DFT results

DFT (PBEsol) run on wurtzite-type AlN with calcium substituted on 4.17% and vanadium on 2.08% of the cation sites, fully relaxed, single Al45Ca2VN48 SQS (remark: the same calculation in r2SCAN+rVV10 missed its lab check) finished: optical permittivity perpendicular to c = 4.85, optical permittivity along c = 5.13
rev-vdW-DF2 run on Mo(NH3)Br* decomposition to Mo(NH2)Br* + H* over Mo/N-terminated β-Mo2N(001) (remark: this method missed its lab check) finished: activation barrier from the adsorbed reactant = 0.74 eV
r²SCAN+rVV10 run on polar Pca2₁ phase of HfO2 with 6.25 cat.% Ce, epitaxial constraint: polar phase (111), biaxial strain -2%, orientation of lowest energy for this phase, 1 SQS, Hf30Ce2O64 finished: mean Bader charge of Ce = 2.41 e, mean Bader charge of Hf = 2.73 e, mean Bader charge of O = -1.35 e
DFT-LDA run on defect-pyrochlore-type SrTiO3, at zero stress (remark: not checked against measurements; the defect-pyrochlore cell's phonons weren't tested) finished: energy relative to the perovskite phase = 1986.9 meV per formula unit